Calculated properties

1. hexagonal Cu2Ni3Y (space group P6/mmm): r2SCAN magnetic moment 0.00 μB per atom
2. tetragonal TiCaLi2O4 (space group I-42m): r2SCAN ρ_calc 3.10 g/cm3, energy relative to competing phases 25 meV atom⁻¹, atomization energy per atom 5.59 eV/atom
3. Ti2SnO5 (space group Cmcm): r2SCAN ρ_calc 3.60 g/cm3, energy relative to competing phases 184 meV atom⁻¹, atomization energy per atom 6.02 eV/atom
4. orthorhombic Sc3KO5 (space group Pnma): r2SCAN ρ_calc 3.40 g/cm3, energy relative to competing phases 24 meV atom⁻¹, atomization energy per atom 6.48 eV/atom
5. rhombohedral IrBi3Si4Te12 (space group R3): r²SCAN+rVV10 (remark: with spin-orbit coupling) energy relative to competing phases 61 meV atom⁻¹
6. KMn2N2 (space group I4/mmm): r2SCAN formation enthalpy -0.44 eV/atom
7. tetragonal Sn2Hf8Sc2N9 (space group P4/mmm): r2SCAN (remark: the magnetic order is undecided) magnetic moment 0.03 μB per atom
8. tetragonal Na3KB32P36 (space group P-4m2): HSE06 calculated band gap 2.04 eV
9. orthorhombic AlRu6Ti3Si2 (space group Immm), neutral Ti-site vacancy, titanium chemical potential at its upper limit: r2SCAN formation energy 4.41 eV
10. orthorhombic Al2BiAcO6 (space group Pmc21): HSE06 calculated minimum direct band gap 5.14 eV, ρ_calc 8.66 g/cm3, energy relative to competing phases 50 meV atom⁻¹
11. trigonal Ta2Sc4B6N3 (space group P-3m1): r2SCAN mean atomic volume 10.2 Å³/atom
12. CrSiTeO8 (space group P21/c): r²SCAN+rVV10 bulk modulus 32 GPa